Computed values

PbZrO3 [Amm2], -1.5% uniaxial strain along [001] | hybrid DFT (HSE06) | calculated band-gap energy 3.68 eV
rhombohedral Bi$_3$SbSeTe$_5$ [R3m], +3% biaxial (0001) strain at constant perpendicular cell length | rev-vdW-DF2 (remark: doubtful: the gap is so narrow that the bands may be inverted) | directionally averaged hole effective mass (harmonic mean) 0.168 mₑ
orthorhombic V$_2$Cr$_2$Al$_5$ [Immm], (001)-plane biaxial strain: +2% | DFT (LDA) (remark: doubtful) | total magnetic moment per atom 0.22 Bohr magnetons per atom
hexagonal Zr$_2$CoSi$_3$ [P6$_3$/mmc] | revTPSS | DOS within ~0.4 eV of E$_F$ 0.510 states/eV per atom
rhombohedral Ti$_3$Ag$_3$Pd$_2$ [R-3m] | SevenNet-l3i5 (machine-learned potential) | average volume per atom 16.8 Å³ per atom
tetragonal Mg$_2$CuAlTe$_4$ [I-42m] | hybrid DFT (HSE06) | heat of formation -0.76 eV atom⁻¹
rhombohedral Ti$_2$MnCoSb$_2$ [R3m] | BEEF-vdW | heat of formation -0.35 eV atom⁻¹
rhombohedral Ni$_3$Ga$_2$Se$_2$ [R-3m] | DFT-PBEsol | optical reflectivity at a wavelength of 589 nm 48.03 % | refractive index n (λ = 589 nm) 3.204 | extinction coefficient at 589 nm 2.643 | refractive index n (λ = 193 nm) 1.371 | extinction coefficient at 193 nm 2.414
tetragonal YRh$_2$P$_2$ [P4/nmm], under uniaxial strain of +1% in the [001] direction | DFT-PBEsol | DOS within ~0.2 eV of E$_F$ 0.472 states/eV per atom | elastic strain energy 0.661 meV atom⁻¹ | uniaxial normal stress (compression negative) 1.586 GPa
hexagonal SrHgAs [P-6m2] | vdW-DF | lowest zone-centre optic mode frequency (negative when imaginary) -61.02 cm⁻¹
monoclinic YAgSe$_2$ [C2/m], (100)-plane biaxial strain: -3% | SCAN+rVV10 | CBM effective mass 0.66 mₑ
cubic WRh$_3$ [Pm-3m] | DFT-PBEsol | DOS within ~0.2 eV of E$_F$ 0.723 states/eV per atom | ⟨v$_F$⟩ 3.959 10⁵ m/s | Voigt–Reuss–Hill shear modulus 176.1 GPa | VRH Young's modulus 446.2 GPa | relative total energy (P63/mmc phase taken as zero) 58.32 meV atom⁻¹ | Poisson's ratio (Hill) 0.267
tetragonal La$_2$Ru$_3$CoAl$_4$ [P-4m2] | DFT-PBEsol | lowest zone-centre optic mode frequency (negative when imaginary) 58.31 cm⁻¹
β-tungsten monoboride [Cmcm], under uniaxial strain of +0.8% in the [010] direction | DFT-PBEsol | DOS within ~0.2 eV of E$_F$ 0.408 states/eV per atom | ⟨v$_F$⟩ 6.537 10⁵ m/s | elastic strain energy 0.768 meV atom⁻¹ | uniaxial normal stress (compression negative) 2.750 GPa
tetragonal CaPb$_4$Te$_5$ [I4/m] | DFT-PBEsol | heat of formation -0.62 eV atom⁻¹
rhombohedral Mo$_2$CoAl$_3$ [R-3m] | SevenNet-l3i5 (machine-learned potential) | lowest zone-centre optic mode frequency (negative when imaginary) 85.07 cm⁻¹